| Formula | Symmetry | System | Method | Remark | Result |
|---|---|---|---|---|---|
| gas-phase dissociative ionization e⁻ + Co(MeCp)H → CoH⁺ + MeCp + 2 e⁻ | - | - | ωB97M-V//ωB97X-D3(BJ) | not checked against measurements | thermodynamic threshold (T = 0 K) 11.18 eV |
| isolated neutral Co–Xe atom pair | - | lowest electronic state found, relative to the separated-atom limit | scalar-relativistic Hartree-Fock | not checked against measurements | two-body interaction energy at 2.2 Å separation 3.649 eV; two-body interaction energy at 2.4 Å separation 2.308 eV; two-body interaction energy at 2.6 Å separation 1.513 eV; two-body interaction energy at 2.8 Å separation 1.012 eV |
| cubic diamond (C) | - | substitutional Cu atom, within the relaxation time approximation at 300 K, 1 × 10^20 defects per cm^3, each with charge -1 and 2 unpaired electrons, no scattering by free carriers | PBEsol (partly with r2SCAN force constants) + T-matrix and Boltzmann transport | the same calculation in r2SCAN missed its lab check on dopants that give free carriers; leaves out scattering by the defect's spin or reorientation; rough, as its spin state depends on the k-points | frequency below which phonons contribute 50% of κ_L 12 THz; cutoff phonon mean free path for 50% accumulation of κ_lat 100 nm |
| one Pd atom on suspended single-layer 1H-MoS2 containing one Mo vacancy | - | - | r2SCAN+rVV10 | not checked against measurements; leaving the opening costs more | penetration barrier through the sheet from the most stable site 0.54 eV |
| reaction Ru(tmm)* → Ru(CH2C(CH)CH2)* + H* on Al-terminated RuAl(100) | - | tmm: trimethylenemethane | rev-vdW-DF2 | this method puts whole depositions too far uphill | reaction energy with each species adsorbed separately 0.76 eV |
| amorphous In-Ga oxide (In:Ga = 1:5) | - | O atom (bonded to 3 Ga; 3.05 Å from the defect) (the lower in coupling of 2 such) at an O vacancy (charge 0; the missing O was bonded to 3 Ga; nearest metals Ga at 1.5 Å, Ga at 1.6 Å, Ga at 2.3 Å, In at 3.1 Å and Ga at 3.4 Å) | LAK on r2SCAN geometries | such values missed their lab check; a learned potential made the glass | ¹⁷O quadrupolar coupling constant C_Q 4.67 MHz |
| gaseous Ru(chd)(CO)2⁻ | - | doublet, anion of: dicarbonyl(1,3-cyclohexadiene)ruthenium | ωB97X-D3(BJ) | - | Hirshfeld charge on Ru 0.18 e; Hirshfeld charge on the 1,3-cyclohexadiene ligand -0.60 e; minimum Hirshfeld charge on a single CO ligand -0.30 e; highest q_Hirshfeld among the carbonyl ligands -0.28 e; Hirshfeld spin on Ru 0.54; Hirshfeld spin population on the 1,3-cyclohexadiene ligand 0.17 |
| gaseous ReO2(OH) | - | name: hydroxodioxorhenium | ωB97M-V//ωB97X-D3(BJ) | - | ground-state multiplicity 1 |
| hydroxylated (0001) surface of wurtzite-type ZnO, bearing 5.6 bridging OH groups per square nanometre | - | reaction O-H* + SnI4 → O-SnI3* + HI (first ligand exchange), 1.08 nm² simulation cell | HSE06-D3(BJ)//r2SCAN+rVV10 | r2SCAN+rVV10 missed its lab check on barriers; the polar slab has an unscreened field | barrier height with respect to an intermediate 2.55 eV; ΔE_TS with reactants at infinite separation as reference -1.40 eV; activation energy of the reverse reaction starting from an intermediate 1.03 eV; overall barrier height, largest energy difference between any state and a later, higher one, counting desorption 2.63 eV |
| amorphous mixed oxide of indium, gallium and zinc in the atomic proportions 2:1:2 | - | O atom (bonded to 1 In, 1 Ga and 2 Zn; 3.85 Å from the defect) at interstitial H (charge -1; as a hydroxyl; nearest metals Zn at 2.4 Å, Zn at 2.4 Å, Zn at 2.6 Å, In at 2.9 Å and In at 3.0 Å) | r2SCAN meta-GGA | not checked against measurements; a learned potential made the glass; it may ionize in a larger cell; metals trap two of the electrons, and in HSE06 such forms are almost never as stable as charge +1; includes a lasting rearrangement of the glass; without the cell's charged background, about 0.2 eV higher per unit of positive charge; with the core hole its sign may differ | O 1s XPS binding energy shift (initial-state approximation) referenced to the mean of all O sites in the defect-free film 0.22 eV; change in the atom's initial-state O 1s binding energy on introducing the defect 0.01 eV |
| bare amorphous InGaZnO4 | - | surface Zn atom (bonded to 3 O, and to C of the adsorbate; 1.5 Å below the adsorbate-free surface's top heavy atom) beside intact adsorbed MgCp2, coverage 0.86 per nm² | PBEsol ΔSCF on r2SCAN+rVV10 geometries | its lab check passed, but had no case like this; one small patch, and a learned potential made the glass; partly dissociated, with a bond stretched by over 18%; at best metastable, as a reacted form is lower | Zn 2p3/2 BE shift from the substrate signal 0.23 eV |
| clean copper (111) surface | - | reaction [C2H3O2]* + Hf(MeCp)2Me(OMe) → Me* + [C2H3O2]Hf(MeCp)2(OMe)* (Hf(MeCp)2Me(OMe) = methoxo(methyl)bis(methylcyclopentadienyl)hafnium) at a full inhibitor layer of acetic acid (bound by AcOH → C2H3O2* + ½ H2; 6.7 per nm²), less one molecule per cell,, lateral cell area 1.48 nm², under 10 Pa of gas | transition-state theory on r2SCAN+rVV10 | not checked against measurements; an unconfirmed saddle; with estimated vibrations | log10(net TOF / s⁻¹) at 150 °C, without competing reactions -9.0; log10(net TOF / s⁻¹) at 250 °C, without competing reactions -8.0; log10(net TOF / s⁻¹) at 350 °C, without competing reactions -7.4 |
| Hf0.5Zr0.5O2:Ce (Pca2₁, Ce on 6.25% of cation sites) | - | (001) growth plane, 0% biaxial strain, disorder represented by a single quasi-random Hf15Zr15Ce2O64 supercell | r2SCAN+rVV10 | - | mass density ρ 8.168 g/cc; effective IR-active phonon frequency 301 cm⁻¹ |
| ScAg2 | I4/mmm | - | RPBE + Boltzmann transport with electron-phonon scattering | the same calculation in r2SCAN missed its lab check on Hall coefficients for a constant mean free path | initial slope dρ_H/dB of the ordinary Hall resistivity for B ∥ a at 295 K (negative if electron-like) -2.66 ×10⁻¹⁰ m³/C; weak-field ordinary Hall constant at 295 K for a c-axis field (positive if hole-like) 1.48 ×10⁻¹⁰ m³/C; ordinary ⟨R_H⟩ (295 K, B → 0, orientation average) -1.28 ×10⁻¹⁰ m³/C; lattice-scattering-limited Hall mobility at 295 K based on averages over directions 13 cm²/(V s) |
| PO/RuSi(110) (CsCl-type, Ru/Si-terminated) | - | - | rev-vdW-DF2 | this method missed its lab check | reaction energy to form it from the gases H2O, PH3 and H2 -1.00 eV |
| centrosymmetric orthorhombic (Pbcn) HfO2 with Pb dopants on 3.12% of the metal sites and dopant-compensating vacancies on 1.56% of the O sites | - | zero stress, one Hf31PbO63 special quasirandom structure (SQS) | HSE06 on r2SCAN+rVV10 geometries | not checked against measurements | highest occupied level relative to that of the polar Pca2_1 phase, aligned at the anions -0.31 eV; CBM relative to the polar Pca21 phase's CBM, anion-aligned 0.02 eV |
| CH3C(CH)CH2/Al3Ta(110) (Al-terminated) | - | - | rev-vdW-DF2 | this method missed its lab check | E_form using CH4 gas and H2 gas as references 3.76 eV |
| an extra Ta atom in amorphous Ta2N | - | relaxed from the largest voids, mean over sites | RPBE on r2SCAN geometries | not checked against measurements; a learned potential made the glass; the glass settled further at some sites | solution energy relative to bulk Ta 0.22 eV |
| gaseous SiMeCl3 | - | name: trichloro(methyl)silane | B2GP-PLYP-D3(BJ)//ωB97X-D3(BJ) | not checked against measurements | vertical IE 11.48 eV; adiabatic ionization potential 10.70 eV; anion VDE 2.45 eV |
| N-doped 180° (010) domain wall (N on the O site) in the polar orthorhombic Pca2_1 phase of HfO2 | - | with the tetragonal pattern reversed and the polar layers in register, which is locally Pbca, at +1% biaxial strain across the polar axis, charge -1, defect at (0.25, 0.75, 0.25) of the non-polar parent's cell, 3-fold O site, one defect per 53 Å² of wall | r2SCAN on r2SCAN+rVV10 geometries | not checked against measurements; uncorrected for its images' field, which can attract the wall | defect binding energy at the domain wall, where positive values favor binding 0.071 eV; abs(E_domain 1 − E_domain 2) of the defect 0.000 eV |
| added Cu atom in a-Y2Si2O7 | - | q = +1, cell-to-cell mean | HSE06 on r2SCAN geometries | not checked against measurements; a learned potential made the glass | effective migration barrier over 10 Å, measured from the lowest site 1.54 eV |
| gas-phase HI activation by Mo(CO)5 through oxidative addition to yield MoHI(CO)5 | - | - | transition-state theory with Eckart tunneling on PBE0-D3(BJ)//ωB97X-D3(BJ) | the same calculation in ωB97M-V missed its lab check on rates; in ωB97M-V at 300 °C it's limited by collisions, so only an upper bound; part of the path wasn't followed, so the barrier may be higher; one step's saddle wasn't found in DFT; overstated, as the saddle lies below the reactants; may be far slower at low pressure | log₁₀ of the second-order rate constant (cm³ molecule⁻¹ s⁻¹) in the infinite-pressure limit at 100 °C -9.6; log₁₀ of the second-order rate constant (cm³ molecule⁻¹ s⁻¹) in the infinite-pressure limit at 200 °C -9.6; log₁₀ of the second-order rate constant (cm³ molecule⁻¹ s⁻¹) in the infinite-pressure limit at 300 °C -9.5; log₁₀ of the second-order rate constant (cm³ molecule⁻¹ s⁻¹) in the infinite-pressure limit at 400 °C -9.5 |
| NH2/NH-terminated β-Si3N4(0001) with 6.0 NH2 nm⁻² and 6.0 NH nm⁻² | - | adsorbed product of the step N-Ti(NMe2)3* + NH3 → N-Ti(NH2)(NMe2)2* + HNMe2 (earlier: Ti(NMe2)4 binds at N-H and loses NMe2 as HNMe2), at a coverage of 0.67/nm² | r2SCAN on r2SCAN+rVV10 geometries | the product may have lower forms | change in vacuum level on adsorption (after minus before) 0.05 eV |
| ordered Hf0.5Zr0.5O2 | Pc, no. 7 | Hf-site Al paired with an O vacancy defect, polar orthorhombic phase, Hf and Zr in alternate (001) planes, charge +2, spin 1/2, on the O site with 2 Hf and 2 Zr at a mean 2.19 Å, about C1 symmetry, nucleus: Hf with 7 O at 2.04 to 2.50 Å, 2.5 Å from the atom with the most spin | HSE06 hybrid DFT | the isotropic part lacks core polarization | hafnium-177 hyperfine interaction tensor eigenvalue closest to zero -8.03 MHz; ¹⁷⁷Hf A-tensor eigenvalue of intermediate magnitude -8.69 MHz; ¹⁷⁷Hf HFC principal value A_ii (greatest in magnitude) -8.96 MHz |
| gas-phase oxidative addition CoCp(CO) + CH3CH2I → Co(C2H5)CpI(CO) | - | - | ωB97M-V//ωB97X-D3(BJ) | - | κ(Eckart, 100 °C) at the highest triplet-path TS 1.1; κ(Eckart, 200 °C) at the highest triplet-path TS 1.1; κ(Eckart, 300 °C) at the highest triplet-path TS 1; κ(Eckart, 400 °C) at the highest triplet-path TS 1 |
| Ni(CH2CHCH2)2 on Ni-terminated delta-Ni2Si(100) (axes b < a < c) | - | - | detailed balance with unit sticking on r2SCAN+rVV10//rev-vdW-DF2 | the same calculation in rev-vdW-DF2 missed its lab check on binding energies | log10(k_d/s⁻¹) for desorption at 200 °C -15.7; log10(k_d/s⁻¹) for desorption at 300 °C -9.8; log10(k_d/s⁻¹) for desorption at 400 °C -5.7 |
| unsupported (101) nanosheet comprising 6 cationic layers of t-HfO2 (P42/nmc) | - | indexed to lattice parameters 3.6, 3.6 and 5.2 Å, clean slab, each 45 Å² surface cell containing 1 O vacancy and 2 Sm on second-cation-layer Hf sites | one-shot HSE06 on r2SCAN+rVV10 orbitals and geometries | not checked against measurements; the doped film is only metastable; the k-mesh can miss a band edge; 4f levels left out | IP (surface near the dopants) 6.60 eV; ionization potential on the side away from the dopants 7.90 eV; E_EA at the dopant-side face 1.66 eV; E_EA at the face opposite the dopant side 2.97 eV; calculated band-gap energy (counting any surface states) 4.93 eV |
| amorphous SiO2 with a surface OH density of 4.1 nm⁻² | - | etch step (*O)3SiF + CF4(g) → (*O)2SiF2 + *OCF3 (CF4 breaking the Si-O back bond), central Si with r(Si–F) = 1.56 Å and r(Si–O) = 1.61, 1.62, 1.63 Å before reaction, scissile bond 1.63 Å, A_cell = 1.45 nm² | r2SCAN+rVV10 | one patch of a glass that a learned potential made; one site of one small amorphous model; the surface is metastable, as it has a lower form; charges from the smooth valence density | transition-state Bader charge q of the reacting oxygen atom -1.60 e; transition-state Bader charge q of the reacting silicon atom 3.27 e; transition-state Bader charge q of the reacting carbon atom 2.67 e; transition-state Bader charge q of the reacting fluorine atom -0.84 e |
| gas-phase DEA channel Cu(O2CH) + e⁻ → Cu⁻ + O2CH | - | - | CCSD(T)//ωB97X-D3(BJ) | not checked against measurements | thermodynamic threshold (T = 0 K) 2.62 eV |
| amorphous indium-zinc oxide (1:2 In:Zn) | - | In atom (bonded to 6 O; 3.22 Å from the defect) at interstitial H (charge -1; as H on metal; nearest metals Zn at 1.6 Å, In at 2.3 Å, In at 2.5 Å, Zn at 2.8 Å and In at 3.1 Å) | r2SCAN meta-GGA | such values missed their lab check, which had only other elements; a learned potential made the glass; the structure isn't a minimum in HSE06; usually not the lowest form at this charge; includes a lasting rearrangement of the glass | nuclear quadrupole interaction constant C_Q(¹¹⁵In) 213 MHz; EFG tensor asymmetry 0.55 |
| zinc-blende GaAs | F-43m, no. 216 | H interstitial, charge 0, spin 1/2, about C3v symmetry, nucleus: H with 1 Ga at 1.68 Å and 1 As at 1.71 Å, part of the defect, 1.71 Å from the atom with the most spin | HSE06 hybrid DFT | this charge is never the stable one | ¹H Fermi contact coupling 6.64 MHz; ¹H dipolar hyperfine coupling T (A∥ = a_iso + 2T) 17.2 MHz; spin density integrated over the atom's Voronoi cell 0.145 electrons; s-orbital spin population in the atom's PAW sphere 0.002 electrons; N_p↑ − N_p↓ in the atom's PAW sphere 0.010 electrons |
| the aqueous cleavage of the Ge-Ge bond of Ge(GeH3)(SiH3)(OH)-GeH3 (a cluster model of SiGe) by HF2⁻ | - | 3 further explicit waters, etchant at 1 mol/L, direct path with no adduct | ωB97M-V/SMD//B3LYP-D4 | this method missed its lab check; the change with temperature is unreliable; ωB97M-V's barriers for Ge and SiGe are far above those from measured etch rates | overall free-energy barrier ΔG‡ (80 °C, largest climb from the reactants or any earlier minimum) 147.9 kJ/mol; base-10 logarithm of the per-bond Eyring rate in s⁻¹ at 80 °C and an etchant concentration of 1 mol L⁻¹ -9.0 |